DFT results

| Compound | Space group | System | Theory | Remark | net reaction energy per atom removed [eV] |
|---|---|---|---|---|---|
| LaF3 bulk | P-3c1 | etch reaction LaF3(s) + 2 CO(g) → LaF3(CO)2(g) | ωB97M-V//r²SCAN+rVV10 | only r2SCAN+rVV10 has a lab check's verdict | 4.12 |
| ZrF4 bulk | C2/c | etch reaction ZrF4(s) + HCOOH(g) → ZrF3(HCOO)(g) + HF(g) | r²SCAN+rVV10 | - | 2.80 |
| HfF4 (amorphous) | - | reaction Hf* + 4 F* + Hhfac(g) → Hf vacancy + HfF3(hfac)(g) + HF(g) at a top Hf atom (originally bonded to 6 F), 1.39 nm² surface cell | ωB97M-V//r²SCAN+rVV10 | r2SCAN+rVV10 missed its lab check on which materials etch; one site of one small amorphous model | 2.88 |
| fluorine-passivated α-Al2O3(0001) with 10.2 fluorine atoms per nm² | - | reaction Al* + 3 F* + 2 PMe3(g) → Al vacancy + AlF3(PMe3)2(g) at a top Al atom (originally bonded to 3 F and 3 O), restructured surface, 1.37 nm² supercell | r²SCAN+rVV10 | not checked against measurements; the starting site has a lower form; the surface has many rebuilt forms, and lower ones may exist | 2.40 |
| (01-12) surface of InF3 | - | reaction In* + 3 F* + 2 HI(g) → In vacancy + InFI2(g) + 2 HF(g) at a top In atom (originally bonded to 6 F), 1.17 nm² surface cell | RPBE//r²SCAN+rVV10 | r2SCAN+rVV10 missed its lab check on which materials etch | 1.47 |
| GaF3(01-12) at its fivefold site | - | reaction Ga* + 3 F* + 3 Al(CH3)3(g) → Ga vacancy + Ga(CH3)3(g) + 3 AlF(CH3)2(g) at a top Ga atom (originally bonded to 5 F), 2.01 nm² cell | RPBE//r²SCAN+rVV10 | r2SCAN+rVV10 missed its lab check on which materials etch | -1.03 |
| fluorinated (-111) surface of monoclinic ZrO2 with 18.0 F atoms per nm² | - | reaction Zr* + 4 F* + 2 SiH4(g) → Zr vacancy + ZrH2F2(g) + 2 SiH3F(g) at a top Zr atom (originally bonded to already come out onto the surface, 6.4 Å from its site, and has 6 F), restructured surface, 1.33 nm² supercell | ωB97M-V//r²SCAN+rVV10 | r2SCAN+rVV10 missed its lab check on which materials etch; the surface has many rebuilt forms, and lower ones may exist; the surface is metastable, as it has a lower form | 4.69 |
| (10-14) surface of NiCl2 | - | reaction Ni* + 2 Cl* + H2(g) → Ni vacancy + NiHCl(g) + HCl(g) at a top Ni atom (originally bonded to 5 Cl), 1.44 nm² surface cell | ωB97M-V//r²SCAN+rVV10 | r2SCAN+rVV10 missed its lab check on which materials etch | 4.87 |
| β-ZrF4(100) plus one ZrF4 formula unit | - | reaction Zr* + 4 F* + 2 Sn(acac)2(g) → ZrF2(acac)2(g) + 2 SnF(acac)(g) at the added Zr atom (originally bonded to 6 F), 1.54 nm² surface cell | r²SCAN+rVV10 | this method missed its lab check on which materials etch | 1.15 |
| clean In2O3(111) slab with the bixbyite structure | - | reaction In* + 3 CH3COOH(g) → In vacancy holding 3 H + In(CH3COO)3(g) at a top In atom (originally bonded to 5 O), 1.78 nm² surface cell | ωB97M-V//r²SCAN+rVV10 | r2SCAN+rVV10 missed its lab check on which materials etch | -0.91 |
| (10-14) surface of MgCl2 | - | reaction Mg* + 2 Cl* + H2O(g) → Mg vacancy + MgCl(OH)(g) + HCl(g) at a top Mg atom (originally bonded to 5 Cl), 1.56 nm² surface cell | rev-vdW-DF2//r²SCAN+rVV10 | r2SCAN+rVV10 missed its lab check on which materials etch | 3.86 |
| fluorinated hexagonal wurtzite (P6_3mc) ZnO(10-10) with 11.9 F/nm² | - | reaction Zn* + 2 F* + pyridine(g) → Zn vacancy + ZnF2(py)(g) (py = pyridine) at a top Zn atom (originally bonded to 4 F and 1 O), 1.34 nm² surface cell | rev-vdW-DF2//r²SCAN+rVV10 | not checked against measurements; the surface is metastable, as it has a lower form | 1.18 |
| amorphous HfO2 with 6.7 F/nm² | - | reaction Hf* + 4 F* + 4 Sn(acac)2(g) → Hf vacancy + Hf(acac)4(g) + 4 SnF(acac)(g) at a top Hf atom (originally bonded to 5 F and 1 O), 1.19 nm² surface cell | HSE06-D3(BJ)//r²SCAN+rVV10 | r2SCAN+rVV10 missed its lab check on which materials etch; one patch of a glass that a learned potential made; the surface is metastable, as it has a lower form | 3.12 |
| bare β-Ga2O3(010) | - | reaction Ga* + 3 HCl(g) + pyridine(g) → Ga vacancy holding 3 H + GaCl3(py)(g) (py = pyridine) at a top Ga atom (originally bonded to 3 O), 1.37 nm² cell | rev-vdW-DF2//r²SCAN+rVV10 | not checked against measurements; the surface is metastable, as it has a lower form | -5.14 |
| CuCl bulk | F-43m | etch reaction CuCl(s) + CNCH3(g) → CuCl(CNCH3)(g) | RPBE//r²SCAN+rVV10 | only r2SCAN+rVV10 has a lab check's verdict | -0.97 |
| bulk NiF2 | P42/mnm | etch reaction NiF2(s) + Hacac(g) → NiF(acac)(g) + HF(g) | HSE06-D3(BJ)//r²SCAN+rVV10 | only r2SCAN+rVV10 has a lab check's verdict | 2.41 |
| (111) surface of SrF2 | - | reaction Sr* + 2 F* + 2 Sn(acac)2(g) → Sr vacancy + Sr(acac)2(g) + 2 SnF(acac)(g) at a top Sr atom (originally bonded to 7 F), 1.29 nm² surface cell | HSE06-D3(BJ)//r²SCAN+rVV10 | r2SCAN+rVV10 missed its lab check on which materials etch | 5.11 |
| five-coordinate site of α-AlF3(01-12) | - | reaction Al* + 3 F* + HBr(g) → Al vacancy + AlF2Br(g) + HF(g) at a top Al atom (originally bonded to 5 F), 1.92 nm² surface cell | rev-vdW-DF2//r²SCAN+rVV10 | r2SCAN+rVV10 missed its lab check on which materials etch | 5.00 |
| CuCl2 bulk | C2/m | etch reaction CuCl2(s) + 2 THF(g) → CuCl2(THF)2(g) | HSE06-D3(BJ)//r²SCAN+rVV10 | only r2SCAN+rVV10 has a lab check's verdict | 0.51 |
| LaCl3 bulk | P63/m | etch reaction LaCl3(s) + 3 Hhfac(g) → La(hfac)3(g) + 3 HCl(g) | rev-vdW-DF2//r²SCAN+rVV10 | only r2SCAN+rVV10 has a lab check's verdict | 1.89 |
| (010) surface of YF3 | - | reaction Y* + 3 F* + 2 HNMe2(g) → Y vacancy + YF(NMe2)2(g) + 2 HF(g) at a top Y atom (originally bonded to 8 F), 1.66 nm² surface cell | RPBE//r²SCAN+rVV10 | r2SCAN+rVV10 missed its lab check on which materials etch | 6.42 |
| clean (101) surface of anatase TiO2 | - | reaction Ti* + 4 CH3OH(g) → Ti vacancy holding 4 H + Ti(OCH3)4(g) at a top Ti atom (originally bonded to 5 O), 1.55 nm² surface cell | rev-vdW-DF2//r²SCAN+rVV10 | r2SCAN+rVV10 missed its lab check on which materials etch | -0.69 |
| Co(0001) with an adatom | - | reaction Co* + 2 HCl(g) + PMe3(g) → CoCl2(PMe3)(g) + H2(g) at the added Co atom (originally bonded to 3 Co), 1.31 nm² surface cell | r²SCAN+rVV10 | not checked against measurements; another spin state is close in energy | -1.50 |
| (001) surface of SnF4 | - | reaction Sn* + 4 F* + 4 CH4(g) → Sn vacancy + Sn(CH3)4(g) + 4 HF(g) at a top Sn atom (originally bonded to 6 F), 1.65 nm² surface cell | rev-vdW-DF2//r²SCAN+rVV10 | r2SCAN+rVV10 missed its lab check on which materials etch | 6.31 |